[r2SCAN] melt-quenched amorphous InGaZnO4 (quench rate 270 K/ps), O atom (bonded to 1 Ga and 3 Zn; to 1 In and 3 Zn without the defect; 2.50 Å from the defect) at an O vacancy (charge 0; the missing O was bonded to 2 In and 1 Ga; nearest metals Ga at 1.1 Å, In at 2.0 Å, In at 3.0 Å, Zn at 3.2 Å and In at 3.6 Å) (remark: not checked against measurements; a learned potential made the glass; includes a lasting rearrangement of the glass; with the core hole its sign may differ): O 1s binding energy shift without final-state effects, relative to the O average in the defect-free film = -0.20 eV, O 1s binding energy shift in the initial-state approximation, relative to the same atom without the defect = -0.15 eV